compound; case; theory; remark; result
free-standing (010) slab of monoclinic (P21/c) HfO2 with 6 cation layers; Cl substituted for O at 2 Cl per O, 1 O replaced per 26 Å² on each face; r2SCAN+rVV10; not checked against measurements; "cation Bader charge averaged over cation layer 1 on both sides (layer 1 = outermost) 2.54 e; cation Bader charge averaged over cation layer 2 on both sides (layer 1 = outermost) 2.65 e; cation Bader charge averaged over cation layer 3 on both sides (layer 1 = outermost) 2.65 e"
Pca2_1 ZrO2 (001) slab in vacuum (8 cation layers); polar c axis, 2 O replaced by 2 F apiece on each surface per 27 Å² cell, faces labeled by the as-cut polarization; r2SCAN+rVV10; "not checked against measurements; the film left that phase as it relaxed, and what it became depends on the search"; "mean cation q_Bader (cation layer 1 from the +P face) 2.78 e; mean cation q_Bader (cation layer 2 from the +P face) 2.68 e; mean cation q_Bader (cation layer 3 from the +P face) 2.67 e; mean cation q_Bader (cation layer 4 from the +P face) 2.67 e; mean cation q_Bader (cation layer 5 from the +P face) 2.67 e; mean cation q_Bader (cation layer 6 from the +P face) 2.67 e"